Within DFT (r2SCAN), Ni2Cu4Al9 (P-3m1) (at 15 GPa) is found to have an average volume per atom of 12.9 Å3/atom.
Within rev-vdW-DF2, Bi$_8$SeS$_5$Te$_6$ (Pm, No. 6) is found to have a ΔH$_f$ of -0.35 eV atom⁻¹.
Within DFT (r2SCAN), Ni$_2$ZnSi$_2$ (C2/m, No. 12) is found to have a Debye temperature derived from elastic moduli of 435.8 K.
Within DFT (r2SCAN), Al$_3$BN$_4$ (Imm2, No. 44) is found to have a calculated bandgap of 3.35 eV.
Within PET-OMat-S (machine-learned potential), HfZrN2 (Pmmn) is found to have an average volume per atom of 11.9 Å3/atom.
Within DFT-PBEsol, HgZn$_5$S$_5$Se (P3m1, No. 156) (-2.4% uniaxial strain along [0001], other dimensions held) is found to have a strong-absorption onset (α = 10 μm⁻¹) of 3.072 eV, an optical reflectivity at a wavelength of 589 nm of 23.46 %, a refractive index at a wavelength of 589 nm of 2.864, a k at 589 nm of 0.191, a refractive index at a wavelength of 193 nm of 2.399 and a k at 193 nm of 1.995.
Within MACE-MPA-0 (machine-learned potential), Bi$_2$Sb$_2$Se$_3$Te$_3$ (Pm, No. 6) is found to have a lowest zone-center optical phonon frequency (negative if imaginary) of 24.75 1/cm.
Mg2CdSn3O6 (Cm) (+6.75% shear strain between [100] and [010]) was studied in vdW-DF2, where its m$_h$* (harmonic average over directions) equals 0.944 mₑ, its elastic strain energy equals 2.058 meV/atom and its shear component of the stress tensor equals 0.512 GPa.
Pt$_2$Ag$_3$ (R$\bar{3}$m, No. 166) was studied in DFT (LDA) (remark: doubtful: it includes the strain energy of another functional's geometry), where its ΔH$_f$ equals -0.02 eV atom⁻¹.
Ag$_3$CoCu$_6$Al$_2$ (Cm, No. 8) (on the lattice of Ru3CoCu6Al2) was studied in DFT-PBEsol, where its magnetic moment equals 0.12 μ_B/atom.
Within DFT (r2SCAN), Hf$_5$Al$_2$N$_3$ (R$\bar{3}$m, No. 166) (+1% uniaxial strain along [11-20]) is found to have a c-axis length of 50.70 Å, a density ρ of 11.03 g/cm³, a nearest-neighbor distance averaged over all atoms of 2.376 Å, a minimum first-shell coordination distance d$_{min}$ of Hf of 2.229 Å, a longest Hf–neighbour distance in the first coordination sphere of 2.289 Å and a mean lateral strain ε$_{lat}$ of -0.224 %.
MoIr$_2$Co (Cmcm, No. 63) (+1.5% biaxial strain in the (001) plane, other dimensions held) was studied in DFT-PBEsol, where its density of states N(E) averaged over approximately E$_F$ ± 0.2 eV equals 0.901 states/eV per atom, its elastic strain energy equals 14.01 meV/atom and its mean in-plane normal stress in the tension-positive convention equals 10.97 GPa.
Hf$_3$Ge$_2$ (P4/mbm, No. 127) was studied in DFT (r2SCAN), where its density of states N(E) averaged over approximately E$_F$ ± 0.2 eV equals 0.611 states/eV per atom.
Within DFT-PBEsol, Sc$_2$CuGe$_3$ (P$\bar{6}$m2, No. 187) (remark: without LO-TO splitting) is found to have a highest-frequency Γ mode without LO–TO splitting of 268 1/cm.
MgAl$_2$SnO$_6$ (P$\bar{3}$m1, No. 164) was studied in HSE06+D3, where its average volume per atom equals 11.2 Å3/atom.
Within DFT-PBEsol, ReO$_3$ (P6/mmm, No. 191) (on the lattice of WO3) (remark: without LO-TO splitting) is found to have a highest-frequency Γ mode without LO–TO splitting of 820 1/cm.